Calculated properties

Crystal; Symmetry; Case; experimental value; Theory; Remark; Result
boron nitride (BN); F-43m; Ta interstitial; -; HSE06; "a lower state may be missing; spin-orbit coupling matters here, and is left out; less sure for a partly filled d or f shell; an unsure finite-size correction; the host's gap may be too narrow; the guest may have taken a host atom's site; this method missed its lab check"; "transition level above valence band (+5/+3) 0.44 eV; transition level below conduction band (+5/+3) 5.35 eV"
ordered Hf0.5Zr0.5O2; Pc; Ta-on-Hf substitution, net magnetization 1 μB (q = 0), 2 μB (q = -1); -; r2SCAN; this method missed its lab check; "transition level above valence band (0/-1) 4.22 eV; transition level below conduction band (0/-1) 0.25 eV"
carbon (C); Fd-3m; substitutional Cl, net magnetization 3 μB (q = 0), 2 μB (q = -1); -; DD-r²SCAN; the spin is unsure; "transition level above valence band (0/-1) 4.20 eV; transition level below conduction band (0/-1) 1.38 eV"
β-silicon nitride; -; P-on-Si substitution; -; HSE06; "a charge may not be stable; an unsure finite-size correction; the carriers may be the host's own; the host's gap may be too narrow; this method missed its lab check"; "transition level above valence band (-3/-5) 5.75 eV; transition level below conduction band (-3/-5) 0.01 eV"
B4 zinc oxide; -; Sb-on-Zn substitution, net magnetization 1 μB (q = +2), 0 μB (q = +1); -; r2SCAN; "one charge is never the lowest (negative U); this method missed its lab check"; "transition level above valence band (+2/+1) 0.46 eV; transition level below conduction band (+2/+1) 0.80 eV"
zircon-type hafnium silicate; -; Cu-on-Hf substitution, net magnetization 4 μB (q = +1), 3 μB (q = 0); -; HSE06; "the same atoms are lower as another defect; the spin is unsure"; "transition level above valence band (+1/0) 0.51 eV; transition level below conduction band (+1/0) 6.73 eV"
zinc-blende silicon carbide; -; N interstitial, net magnetization 0 μB (q = +1), 1 μB (q = 0); -; DD-r²SCAN; "the spin is unsure; a lower electronic state was found"; "transition level above valence band (+1/0) 1.14 eV; transition level below conduction band (+1/0) 1.46 eV"
zircon (ZrSiO4); -; Cl interstitial; -; HSE06; "a lower state may be missing; the carriers may be the host's own; a charge may not be stable; the host's gap may be too narrow; this method missed its lab check"; "transition level above valence band (-1/-2) 6.02 eV; transition level below conduction band (-1/-2) 0.44 eV"
BiSbTe3; P2/m; Re-on-Sb substitution, alloy with an ordered atomic arrangement; -; r²SCAN+rVV10 with HSE06 band edges; "an unsure finite-size correction; spin-orbit coupling matters here, and is left out; less sure for a partly filled d or f shell; this method missed its lab check"; "transition level above valence band (+1/0) 0.46 eV; transition level below conduction band (+1/0) 0.15 eV"
zinc-blende gallium arsenide; -; Cu-on-Ga substitution, net magnetization 2 μB (q = 0), 1 μB (q = -1); "GaAs (F-43m): defect level above the valence band 0.14 eV (for Cu, acceptor, Ga site); GaAs (zincblende, F-43m): defect level above the valence band 0.24 eV (for Cu, acceptor)"; HSE06; -; "transition level above valence band (0/-1) 0.20 eV; transition level below conduction band (0/-1) 1.15 eV"
monoclinic hafnium oxide; -; O vacancy next to a Ti-on-Hf substitution, lowest-energy structure taken separately for each charge; -; r2SCAN; not checked against measurements; "transition level above valence band (+2/+1) 2.53 eV; pressure coefficient of the transition level's height above the valence band (+2/+1) 6 meV/GPa; pressure coefficient of the transition level's depth below the conduction band (+2/+1) -1 meV/GPa"
magnesium oxide (MgO); Fm-3m; C-on-O substitution, spin-polarized, total moment 1 μB at charge state +3 and 2 μB at charge state +2, not the lowest-energy structure but a metastable one at charge state +2; -; DD-r²SCAN; "it has rearranged away from the named sites; one charge is never the lowest (negative U)"; "transition level above valence band (+3/+2) 5.11 eV; transition level below conduction band (+3/+2) 3.51 eV"
monoclinic zirconia; -; Ni-on-Zr substitution, net magnetization 2 μB (q = 0), 1 μB (q = -1); -; DD-r²SCAN; the same atoms are lower as another defect; "transition level above valence band (0/-1) 1.49 eV; transition level below conduction band (0/-1) 4.52 eV"
3R-molybdenum disulfide; R3m; Li interstitial; -; r²SCAN+rVV10 with HSE06 band edges + a hydrogenic model with r²SCAN's band mass; a lower state may be missing; "transition level above valence band (+1/0) 1.35 eV; transition level below conduction band (+1/0) 0.08 eV"
ordered Mg0.5Zn0.5O; Pmc2_1; Ru-on-Mg substitution, alloy with an ordered atomic arrangement; -; DD-RSH-CAM; "less sure for a partly filled d or f shell; the host's gap may be too wide"; "transition level above valence band (+3/+2) 1.20 eV; transition level below conduction band (+3/+2) 4.54 eV; transition level above valence band (+2/+1) 2.17 eV; transition level below conduction band (+2/+1) 3.56 eV; transition level above valence band (+1/0) 4.03 eV; transition level below conduction band (+1/0) 1.70 eV"
quartz (silica); P3_221; H interstitial next to a S-on-O substitution, spin-polarized, total moment 1 μB at charge state 0 and 0 μB at charge state -1, not the lowest-energy structure but a metastable one at charge state -1; -; DD-r²SCAN; one charge is never the lowest (negative U); "transition level above valence band (0/-1) 6.66 eV; transition level below conduction band (0/-1) 3.92 eV"
ordered In0.25Al0.75As; P-43m; Fe interstitial, alloy with an ordered atomic arrangement; -; HSE06; "a lower state may be missing; less sure for a partly filled d or f shell; this method missed its lab check"; "transition level above valence band (+2/+1) 0.68 eV; transition level below conduction band (+2/+1) 1.47 eV; transition level above valence band (+1/0) 1.80 eV; transition level below conduction band (+1/0) 0.35 eV"
wurtzite AlN; P63mc; Sb on N's site, net spin 1 μB at charge +1 and 0 μB at charge 0; -; r2SCAN; this method missed its lab check; "transition level above valence band (+1/0) 1.51 eV; transition level below conduction band (+1/0) 3.39 eV"
c-silicon; -; Cu interstitial next to substitutional Zn, net magnetization 2 μB (q = +1), 1 μB (q = 0); -; r2SCAN; "the spin is unsure; one charge would lose its carrier to a band; depends on the cell's size; this method missed its lab check"; "transition level above valence band (+1/0) -0.06 eV; transition level below conduction band (+1/0) 0.83 eV"
an extra Ir atom in porous organosilicate glass (SiCOH) with two methyl groups to three Si; -; mean over cells' lowest sites; -; DD-PBE0 on r²SCAN geometries; "not checked against measurements; the glass is a bond-switching model"; "transition level above valence band (+1/0) 5.50 eV; transition level above valence band (0/-1) 7.03 eV"
hexagonal lanthanum oxide; -; Cu-on-La substitution; -; DD-RSH-CAM; "less sure for a partly filled d or f shell; r2SCAN misplaces the host's 4f levels; the host's gap may be too wide; this method missed its lab check"; "transition level above valence band (+3/+1) 1.46 eV; transition level below conduction band (+3/+1) 4.77 eV; transition level above valence band (+1/-1) 2.18 eV; transition level below conduction band (+1/-1) 4.05 eV; transition level above valence band (-1/-2) 4.07 eV; transition level below conduction band (-1/-2) 2.16 eV"
ceria (CeO2); Fm-3m; interstitial K; -; DD-RSH-CAM; "r2SCAN misplaces the host's 4f levels; a lower state may be missing; this method missed its lab check"; "transition level above valence band (+1/0) 3.36 eV; transition level below conduction band (+1/0) 1.78 eV"
Si2CN4; Aea2; vanadium (V, which isn't a vacancy) on C's site; -; DD-RSH-CAM; "less sure for a partly filled d or f shell; this method missed its lab check"; "transition level above valence band (+1/0) 2.31 eV; transition level below conduction band (+1/0) 5.14 eV"
As substituting for Se in free-standing monolayer 1T-HfSe2; -; -; -; r²SCAN+rVV10 + spin-orbit coupling; such values missed their lab check; "transition level above valence band (+1/-1) -0.19 eV; transition level below conduction band (+1/-1) 0.98 eV; transition level relative to the vacuum level (+1/-1) -5.91 eV"
Pb2ZrTiO6; R3m; Li on Zr's site; -; DD-RSH-CAM; a charge may not be stable; "transition level above valence band (+1/0) 0.61 eV; transition level below conduction band (+1/0) 3.80 eV"
C on Se's site beside a vacancy of Se across the layer in free-standing monolayer 2H-MoSe2; -; -; -; dielectric-dependent range-separated hybrid r²SCAN; "the defect holds the carrier little better than the perfect sheet does; such values missed their lab check"; "transition level above valence band (-1/-2) 2.57 eV; transition level below conduction band (-1/-2) -0.14 eV; transition level relative to the vacuum level (-1/-2) -3.41 eV"
corundum (alumina); -; Mo interstitial, net magnetization 1 μB (q = +1), 0 μB (q = 0); -; r2SCAN; this method missed its lab check; "transition level above valence band (+1/0) 5.23 eV; transition level below conduction band (+1/0) 1.92 eV"
ordered Mg0.25Zn0.75Se; P-43m; Ge-on-Mg substitution, alloy with an ordered atomic arrangement; -; r²SCAN with HSE06 band edges; the host's gap may be too narrow; "transition level above valence band (+2/+1) 1.21 eV; transition level below conduction band (+2/+1) 1.43 eV; transition level above valence band (+1/0) 1.50 eV; transition level below conduction band (+1/0) 1.14 eV"
free-standing InSe monolayer with Ti at the Se site; -; -; -; r²SCAN+rVV10 + spin-orbit coupling; "the same atoms are lower as another defect; such values missed their lab check"; "transition level above valence band (+2/+1) -0.76 eV; transition level below conduction band (+2/+1) 2.81 eV; transition level relative to the vacuum level (+2/+1) -7.00 eV; transition level above valence band (+1/0) 0.66 eV; transition level below conduction band (+1/0) 1.39 eV; transition level relative to the vacuum level (+1/0) -5.58 eV"
P_N in freestanding 1L ZrNCl (β phase); -; -; -; HSE06; "one charge is never the lowest in HSE06 (negative U); such values missed their lab check"; "transition level above valence band (+2/+1) 1.91 eV; transition level below conduction band (+2/+1) 0.98 eV; transition level relative to the vacuum level (+2/+1) -5.52 eV; transition level above valence band (+1/0) 0.83 eV; transition level below conduction band (+1/0) 2.06 eV; transition level relative to the vacuum level (+1/0) -6.60 eV"
Al2SbAs; P-4m2; S on As's site, an ordered alloy; -; HSE06 + a hydrogenic model with r²SCAN's band mass; "spin-orbit coupling matters here, and is left out; this method missed its lab check"; "transition level above valence band (+1/0) 1.32 eV; transition level below conduction band (+1/0) 0.02 eV"
free-standing GaSe monolayer with Sb at the Se site; -; -; -; r²SCAN+rVV10 + spin-orbit coupling; such values missed their lab check; "transition level above valence band (+1/0) -0.02 eV; transition level below conduction band (+1/0) 2.59 eV; transition level relative to the vacuum level (+1/0) -6.08 eV; transition level above valence band (0/-1) 0.88 eV; transition level below conduction band (0/-1) 1.69 eV; transition level relative to the vacuum level (0/-1) -5.18 eV"